* Sc2Ni2GaSi [C2/m]: r²SCAN+rVV10 (remark: doubtful: it includes the strain energy of another functional's geometry) E_mix (ref. ScNiGa and ScNiSi, both Imma) 8.773 meV/atom